Calculated properties

[HISS] Cs2PdSb2 (Cmcm), (010) surface, 22.6 Å film (remark: doubtful: it includes the strain energy of another functional's geometry): E_surf = 0.2 J m-2
[r2SCAN] Pt8Mo (I4/mmm), (1 0 0)-oriented surface, 8.3-Å-thick slab: mean NN distance = 2.684 Å, slab thickness between the outermost nuclei = 6.882 Å, closest atom–atom distance = 2.655 Å
[rMS-RPBEl] PtCaSi (P213), (0 0 1)-oriented surface, 9.5-Å-thick slab (remark: doubtful: it includes the strain energy of another functional's geometry): E_surf = 1.3 J m-2
[MACE-MPA-0 (machine-learned potential)] BaZn2SiGeO7 (P21/m): bulk elastic modulus = 84 GPa